HSE06 predicts that a C-for-O substitution paired with a W-for-Hf substitution in monoclinic HfO2 (charge -2, spin 1, on the O site with 4 Hf at a mean 2.20 Å, about C1 symmetry, nucleus: W with 1 C at 2.04 Å and 6 O at 2.07 to 2.23 Å, part of the defect and with the most spin) (remark: transition-metal guests' couplings missed their lab check; much of the isotropic part may be the PAW potential's error; the PAW potential made test molecules' isotropic parts too large; the orbital term is left out, and may be large; the isotropic part lacks core polarization; in a test radical the isotropic part was over 25% off the all-electron value) has an isotropic component of the ¹⁸³W hyperfine interaction of -159 MHz.